| formula | case | method | remark | energy of the transition state relative to the gas-phase reactant [eV] |
|---|---|---|---|---|
| HCOOH(ads) → COOH(ads) + H(ads) on Ir(211) with 1.6 nm⁻² of preadsorbed hexafluoroacetylacetonate | 1.82 nm² cell, hfac: hexafluoroacetylacetonate | RPBE//rev-vdW-DF2 | the barrier may be too high, as the path starts above the reactants' lowest state; the path may rise further; any barrier to entering the layer is left out; only an estimate, as no saddle converged | 0.02 |